Al2Tl4Ca3 [No. 12] by r²SCAN => mean interatomic distance between calcium and its 14 nearest neighbouring atoms 3.481 angstrom
Al4Hg4Mg2CaSr [No. 12] by r²SCAN => mean interatomic distance between calcium and its 14 nearest neighbouring atoms 3.445 angstrom, mean interatomic distance between strontium and its 14 nearest neighbouring atoms 3.465 angstrom